Formula & Space group & System & Functional & Result \\
\hline
Ca2Hg intermetallic & Pnma & (210) facet & r2SCAN meta-GGA & surface energy per unit area 0.60 J m⁻² \\
I4/mmm Pt2Si(100) on Pmmn Cu3Sn(001) & - & - & r2SCAN+rVV10 & interfacial work of separation 2.42 J m⁻²; minimum atom–atom distance between film and substrate 2.45 Å; contact potential difference 0.709 eV \\